First-principles data

At the HSE06 level, KZrO₃ (C2/m) shows an electron effective mass m* of 1.04 m_0.